crystal, functional, "log10 of the site-normalized forward rate constant in s⁻¹ at unit coverages, 200 °C", "log10 of the site-normalized forward rate constant in s⁻¹ at unit coverages, 300 °C", "log10 of the site-normalized forward rate constant in s⁻¹ at unit coverages, 400 °C", base-10 logarithm of the per-site reverse rate constant in s⁻¹ at 300 °C and unit coverages
cyclo[C(CH2)CCCCHCH](ads) + O(ads) → cyclo[C(CH)CCCCHCH](ads) + OH(ads) on Ru(10-15), harmonic transition-state theory on RPBE//rev-vdW-DF2, -2.7, 0.1, 2.1, 4.3